Calculated properties

harmonic transition-state theory on rev-vdW-DF2 gives the reaction Ru(Cp)* → Ru* + (Cp)* on Ru(0001) (remark: this method missed its lab check on barriers; DFT didn't follow the whole path) a 200 °C forward rate constant, log10(k/s⁻¹) of 3.1, a 300 °C forward rate constant, log10(k/s⁻¹) of 4.6, a 400 °C forward rate constant, log10(k/s⁻¹) of 5.6 and a log10(k_rev/s⁻¹) at 300 °C, per site at unit coverages of 4.5. r2SCAN + Boltzmann transport gives thin Rh2O3 layer, melted and quenched, on top of an fcc-Rh(111) surface (layer of 45 atoms per nm², mean of 2 samples, 100 Å² surface cell) (remark: this method missed its lab check; a learned potential made the layer) a complement of the specularity parameter, 1 - p (0 for specular scattering) of 0.865 and a (ρ_film − ρ0)·t/2 for a thick film with two identical surfaces of 4.49 μΩ cm nm. HSE06 + Boltzmann transport with a constant relaxation time predicts that Pd5ZnSe (P4/mmm) (r2SCAN structure) (remark: the same calculation in r2SCAN missed its lab check on Hall coefficients for a constant mean free path; a component's sign depends on the scattering that is assumed) has an ordinary Hall coefficient R0 at 295 K in a weak field parallel to a (negative for electron-like carriers) of 7.07 ×10⁻¹⁰ m³/C, a low-field ordinary Hall coefficient RH at 295 K for B ∥ c of 3.31 ×10⁻¹⁰ m³/C and an ordinary ⟨RH⟩ (295 K, B → 0, orientation average) of 5.82 ×10⁻¹⁰ m³/C. rev-vdW-DF2 predicts that the elementary step CH3NC(CH3)NCH* → CH3NC(CH3)NC* + H* at the Al/Rh-terminated (110) surface of RhAl (remark: not checked against measurements) has a ΔE_rxn (species adsorbed separately) of -0.03 eV. scalar-relativistic r2SCAN gives an isolated neutral W–Pt atom pair (lowest electronic state found, the interaction energy over the bare nuclei's repulsion) (remark: not checked against measurements) a Coulomb screening factor for atoms 1 Å apart of 0.00357. transition-state theory on rev-vdW-DF2//r2SCAN+rVV10 gives the reaction MoCl5 → MoCl4* + Cl* at a full inhibitor layer of acetylacetone (enol) (bound by Hacac → C5H7O2* + ½ H2; 3.4 per nm²) on TiN(100) (clean surface) (1.78 nm² cell, gas at 10 Pa) (remark: not checked against measurements; each molecule is taken to wait as the bound ion; the adsorbed precursor is ionized, so this holds only at about one per cell; with estimated vibrations) an Ea(from adsorbed state, 400 °C) in the Arrhenius rate law of 1.47 eV, a common logarithm of the forward reaction rate coefficient (per second, from the adsorbed state) at 400 °C of -0.2 and a log10(forward TOF / s⁻¹) at 400 °C, without the back reaction of -0.4. rev-vdW-DF2 with HSE06 band edges gives Re at the Ti position (ReTi) in anatase TiO2 (with the pure elements as reservoirs) (remark: not checked against measurements) a defect formation energy at mid-gap of 3.08 eV and a favored charge state for the Fermi level at the gap center of 3 e. ωB97M-V/SMD//B3LYP-D4 predicts that aqueous germanium–germanium bond oxidation in the GeH2F–GeH3 cluster model of Ge with HO2⁻ as the oxidant (3 further explicit waters, etchant at 1 mol/L, multistep oxidation) (remark: this method missed its lab check) has a ΔG of the reactant complex vs. separated reactants (25 °C) of 21.5 kJ/mol, a free energy of TS1 with respect to the isolated reactants at 25 °C (Ge–O formation with 2 H transfers) of 29.9 kJ/mol, a free energy of the adduct intermediate relative to the isolated reactants at 25 °C of -13.2 kJ/mol and a G_rel of the product complex (25 °C, reference: infinitely separated reactants) of -377.5 kJ/mol. RPBE at r2SCAN's lattice gives the P–Ca complex (PN–CaGa) in α-GaN (charge +1, C1 symmetry, local vibrational mode: the 2nd highest of 3, in a phonon gap) (remark: its lab check passed, but had no case like this) a harmonic frequency of 437 cm⁻¹. DFT (r2SCAN) gives the coherent twin interface on the (111) plane in SiC (F-43m) (a rotation twin, under 3% compressive strain along the plane's normal, counting the work against that constant stress) (remark: not checked against measurements) a fault energy per unit area of 10.4 mJ/m². PBEsol on rescaled r2SCAN geometries (VASP) predicts that In_Ge at the (111) extrinsic stacking fault in Ge (Fd-3m) (charge 0, with its carrier, as in a heavily doped crystal, relative to its site in the bulk) (remark: not checked against measurements) has an E_site at d = 1.2 Å from the fault center (cubic layer) of -0.025 eV and an E_site at d = 2.0 Å from the fault center (hexagonal layer) of -0.045 eV. rev-vdW-DF2 gives the reaction MoF5* + Si* → MoF4* + SiF* on Si-terminated hexagonal MoSi2(10-11) (remark: this method missed its lab check; the surface itself rearranges; further bonds break past the saddle) an activation barrier with respect to the separately adsorbed reactants of 0.93 eV.